Computed values

Compound & Symmetry & System & Functional & Result \\
\hline
Pt4GeSi3 & Pmc21 & +2% uniaxial strain along [010], other dimensions held & DFT-r2SCAN & mean distance to the nearest neighbour 2.435 Å; shortest distance from Ge to its first shell of neighbours 2.498 Å; longest distance from Ge to its first shell of neighbours 2.962 Å \\
hafnium tungsten carbide (HfWC$_2$) & P4/mmm, no. 123 & in the unit cell of HfNbC$_2$ & DFT-PBE & mean distance to the nearest neighbour 2.273 Å; mean distance from the W site to its 6 nearest neighbours 2.281 Å \\
zinc selenide (ZnSe) & - & 2D sheet & DFT-PBE & mean distance to the nearest neighbour 2.530 Å; height between the outermost atoms 3.106 Å; lattice constant a 3.672 Å; mean distance from the Zn site to its 5 nearest neighbours 2.633 Å \\
Li-Zr-Ni-In compound LiZr$_2$NiIn & Cmmm, no. 65 & +1% (001) biaxial strain, out-of-plane dimension fixed & DFT-PBE & mean distance to the nearest neighbour 2.648 Å; shortest distance from Zr to its first shell of neighbours 2.551 Å; longest distance from Zr to its first shell of neighbours 3.518 Å \\
ZnCdP$_2$S$_6$ & - & 2D sheet, under an in-plane biaxial strain of -1% & DFT-PBE & mean distance to the nearest neighbour 2.168 Å; height between the outermost atoms 3.341 Å; shortest distance from S to its first shell of neighbours 2.047 Å; longest distance from S to its first shell of neighbours 2.047 Å \\
molybdenum tin sulfide (Mo$_3$SnS$_8$) & Imm2, no. 44 & +2.25% (010) biaxial strain, out-of-plane dimension fixed & PBE+D3(BJ) & mean distance to the nearest neighbour 2.440 Å; shortest distance from S to its first shell of neighbours 2.407 Å; longest distance from S to its first shell of neighbours 2.614 Å \\
Mg-La-Ni compound MgLa$_2$Ni$_2$ & P4/mbm, no. 127 & +2% (001) biaxial strain, out-of-plane dimension fixed & DFT-PBEsol & mean distance to the nearest neighbour 2.832 Å; shortest distance from La to its first shell of neighbours 2.969 Å; longest distance from La to its first shell of neighbours 2.973 Å \\
manganese gold silicide (Mn$_2$AuSi) & P4/mmm, no. 123 & - & DFT-PBEsol & mean distance to the nearest neighbour 2.523 Å; lattice constant a 2.722 Å; lattice constant c 7.046 Å; mean distance from the Si site to its 14 nearest neighbours 2.685 Å \\
Ru2Cu & I4/mcm & on the lattice of Co2Cu & DFT-PBE & mean distance to the nearest neighbour 2.321 Å; mean distance from the Ru site to its 5 nearest neighbours 2.407 Å \\
bismuth niobium chloride (BiNbCl$_8$) & C2/m, no. 12 & in the unit cell of BiNbBr$_8$ & PBE+D3(BJ) & mean distance to the nearest neighbour 2.436 Å; mean distance from the Cl site to its first shell of neighbours 2.574 Å \\
molybdenum sulfide (MoS$_2$) & - & 2D sheet, under an in-plane biaxial strain of +1.6% & DFT-PBEsol & mean distance to the nearest neighbour 2.402 Å; height between the outermost atoms 3.084 Å; shortest distance from Mo to its first shell of neighbours 2.402 Å; longest distance from Mo to its first shell of neighbours 2.402 Å \\
PdCrO2 & C2/m & +3% uniaxial strain along [010], other dimensions held & DFT-PBE & mean distance to the nearest neighbour 1.998 Å; shortest distance from Cr to its first shell of neighbours 1.985 Å; longest distance from Cr to its first shell of neighbours 2.005 Å \\
PbGe$_2$SiO$_8$ & Pmmm, no. 47 & in the unit cell of SnGe$_2$SiO$_8$ & DFT-PBE & mean distance to the nearest neighbour 1.868 Å; mean distance from the Pb site to its 6 nearest neighbours 2.052 Å \\
Ti$_4$Se$_4$TeS$_3$ & - & 2D sheet & DFT-PBEsol & mean distance to the nearest neighbour 2.468 Å; height between the outermost atoms 3.444 Å; lattice constant a 6.895 Å; mean distance from the Ti site to its 6 nearest neighbours 2.511 Å \\
CdI2 & - & sheet, -0.8% biaxial strain in its plane & DFT-PBEsol & mean distance to the nearest neighbour 2.969 Å; height between the outermost atoms 3.442 Å; shortest distance from I to its first shell of neighbours 2.969 Å; longest distance from I to its first shell of neighbours 2.969 Å \\
Cd$_6$S$_3$SeTe$_2$ & P3m1, no. 156 & +4.5% (0001) biaxial strain, out-of-plane dimension fixed & DFT-PBE & mean distance to the nearest neighbour 2.693 Å; shortest distance from Cd to its first shell of neighbours 2.602 Å; longest distance from Cd to its first shell of neighbours 2.925 Å \\
manganese ruthenium indium carbide (Mn$_3$Ru$_3$In$_2$C$_2$) & P4mm, no. 99 & [001]–[110] shear strain: +3.6% & DFT-PBEsol & mean distance to the nearest neighbour 2.128 Å; shortest distance from Ru to its first shell of neighbours 1.977 Å; longest distance from Ru to its first shell of neighbours 2.086 Å \\
lithium calcium gallium arsenide (LiCaGaAs$_2$) & P3m1, no. 156 & -3.6% (0001) biaxial strain, out-of-plane dimension fixed & DFT-PBEsol & mean distance to the nearest neighbour 2.515 Å; shortest distance from Ca to its first shell of neighbours 2.814 Å; longest distance from Ca to its first shell of neighbours 3.310 Å \\
GeSi$_2$N$_4$ & Cc, no. 9 & +2% (001) biaxial strain, out-of-plane dimension fixed & DFT-PBEsol & mean distance to the nearest neighbour 1.778 Å; shortest distance from Ge to its first shell of neighbours 1.848 Å; longest distance from Ge to its first shell of neighbours 1.885 Å \\
Ru-Ir-Co compound Ru$_3$Ir$_2$Co & C2/m, no. 12 & +1% (100) biaxial strain, out-of-plane dimension fixed & DFT-PBEsol & mean distance to the nearest neighbour 2.617 Å; shortest distance from Co to its first shell of neighbours 2.605 Å; longest distance from Co to its first shell of neighbours 2.686 Å \\
zirconium hafnium molybdenum silicide (ZrHf$_2$MoSi$_8$) & C222, no. 21 & in the unit cell of ZrTi$_2$MoSi$_8$ & DFT-PBE & mean distance to the nearest neighbour 2.544 Å; mean distance from the Hf site to its 14 nearest neighbours 2.867 Å \\
lanthanum aluminum carbide (La$_3$AlC) & Pm$\bar{3}$m, no. 221 & [110]–[001] shear strain: +2.4% & DFT-PBEsol & mean distance to the nearest neighbour 2.774 Å; shortest distance from C to its first shell of neighbours 2.567 Å; longest distance from C to its first shell of neighbours 2.568 Å \\
GeBiSbTe4 & - & sheet, +2% biaxial strain in its plane & DFT-PBE & mean distance to the nearest neighbour 3.030 Å; height between the outermost atoms 11.04 Å; shortest distance from Bi to its first shell of neighbours 3.078 Å; longest distance from Bi to its first shell of neighbours 3.287 Å \\
ilmenite-type LiTaO3 & R-3 & +5.4% shear strain between [11-20] and [0001] & DFT-PBE & mean distance to the nearest neighbour 1.959 Å; shortest distance from Li to its first shell of neighbours 2.132 Å; longest distance from Li to its first shell of neighbours 2.482 Å \\
In$_2$GeSiO$_7$ & Cm, no. 8 & +2% (010) biaxial strain, out-of-plane dimension fixed & DFT-PBEsol & mean distance to the nearest neighbour 1.777 Å; shortest distance from O to its first shell of neighbours 1.623 Å; longest distance from O to its first shell of neighbours 1.772 Å \\
Ge$_2$InSb$_3$Se$_8$ & C222, no. 21 & in the unit cell of Ge$_2$BiSb$_3$Se$_8$ & DFT-PBEsol & mean distance to the nearest neighbour 2.804 Å; mean distance from the In site to its 6 nearest neighbours 2.812 Å \\
chromium nitride (CrN) & I4/mmm, no. 139 & [110]–[001] shear strain: +0.75% & DFT-PBE & mean distance to the nearest neighbour 2.060 Å; shortest distance from N to its first shell of neighbours 2.060 Å; longest distance from N to its first shell of neighbours 2.073 Å \\
ordered Ta$_{0.5}$Nb$_{0.5}$P & Pc, no. 7 & +2% (001) biaxial strain, out-of-plane dimension fixed & DFT-PBEsol & mean distance to the nearest neighbour 2.540 Å; shortest distance from Ta to its first shell of neighbours 2.542 Å; longest distance from Ta to its first shell of neighbours 2.563 Å \\
ruthenium cobalt nickel silicide (RuCoNi$_2$Si$_8$) & Cm, no. 8 & [100]–[010] shear strain: +3.6% & DFT-PBE & mean distance to the nearest neighbour 2.334 Å; shortest distance from Si to its first shell of neighbours 2.310 Å; longest distance from Si to its first shell of neighbours 2.969 Å \\
cesium gold selenide (CsAuSe) & Cmcm, no. 63 & +3.6% [100] uniaxial strain, lateral dimensions fixed & DFT-PBE & mean distance to the nearest neighbour 2.856 Å; shortest distance from Se to its first shell of neighbours 2.452 Å; longest distance from Se to its first shell of neighbours 2.452 Å \\
ordered Hf$_{0.125}$Ti$_{0.875}$N & P2/m, no. 10 & -1.5% (100) biaxial strain, out-of-plane dimension fixed & DFT-PBEsol & mean distance to the nearest neighbour 2.083 Å; shortest distance from Ti to its first shell of neighbours 2.070 Å; longest distance from Ti to its first shell of neighbours 2.159 Å \\
Na2Li2OSe & R-3m & on the lattice of Na2Li2OTe & DFT-PBEsol & mean distance to the nearest neighbour 2.518 Å; mean distance from the Se site to its 8 nearest neighbours 2.835 Å \\